First-principles data

| formula | symmetry | functional | result |
|---|---|---|---|
| Ta3Mn4Ga | P4/mmm | r2SCAN | d ln μ/d ln V of the magnetic moment μ 1.03; hydrostatic bulk modulus 171 GPa |
| ordered ScPt2Ga0.5Al0.5 | Amm2 | r2SCAN | number of 4p electrons per gallium atom in filled states 2.3; Ga 4p-band center vs. EF (occupied states) -3.81 eV; number of 3p electrons per aluminum atom in filled states 2.2; Al 3p-band center vs. EF (occupied states) -3.89 eV |
| HfZrCoCu | F-43m | r2SCAN + SOC | orbital magnetic moment of hafnium with spins along the a axis -0.006 μ_B; orbital magnetic moment of zirconium with spins along the a axis -0.026 μ_B; orbital magnetic moment of cobalt with spins along the a axis 0.070 μ_B; orbital magnetic moment of copper with spins along the a axis 0.006 μ_B |
| Ba3Pt | Cmcm | r2SCAN+rVV10 | real part of the dielectric function at 633 nm -4.8; ε2 at 633 nm 9.8 |
| KB21H18 | C2 | r2SCAN | distance between the nearest boron and hydrogen atoms 1.17 Å; nearest-neighbour spacing d(B–B) 1.74 Å; distance between the nearest potassium and hydrogen atoms 2.74 Å |
| Y4ZnGa3 | Pmm2 | r2SCAN | Vzz(Zn) -2.60 ×10²¹ V/m²; asymmetry parameter of the electric field gradient at Zn 0.72; Zn NQCC (absolute value) 7.67 MHz; highest-frequency Zn NQR line 2.13 MHz |
| CdP4O11 | P-1 | r2SCAN | mean net atomic charge of Cd from Bader analysis 1.51 e; mean net atomic charge of P from Bader analysis 3.88 e; mean net atomic charge of O from Bader analysis -1.55 e |
| Ag2HgGeTe3S | Cm | r2SCAN+rVV10 | Vzz(Ag) -7.80 ×10²¹ V/m²; asymmetry parameter of the electric field gradient at Ag 0.75; Vzz(Ge) -3.19 ×10²¹ V/m²; asymmetry parameter of the electric field gradient at Ge 0.34; Ge NQCC (absolute value) 15.1 MHz; highest-frequency Ge NQR line 2.50 MHz |